DFT results

[r2SCAN meta-GGA] Cu diffusion along the Σ11 (113)[1-10] symmetric tilt grain boundary in fcc Ir (remark: this method missed its lab check): segregation energy from the energetically most favorable site in bulk iridium (negative if exothermic) = -0.22 eV